First-principles data

When the (10-10) surface of WN [P63mc] (7.6 Å film) is calculated with LDA, the surface energy is 1.92 J/m2.
We ran GGA-PBE on C_O (6-fold site) in tetragonal Ba2Cu3O6Y [No. 123] (C doping level: 8.33%) and found that its density of states within about 0.4 eV of the Fermi level is 0.175 states/eV per atom.
We ran r²SCAN on Br_Cl in CdClHO [No. 186] (1 out of 8) and found that its substitution energy is 0.39 eV.
When Mg2SnS3 [Immm] is calculated with SevenNet-l3i5 (machine-learned potential), the shear modulus (Hill average) is 27.51 GPa, the Young's modulus (Hill average) is 71.47 GPa, the Poisson's ratio (Hill average) is 0.299, the longitudinal speed of sound in a polycrystal is 5.159 km/s, the transverse speed of sound in a polycrystal is 2.763 km/s and the elastic Debye temperature is 337.1 K.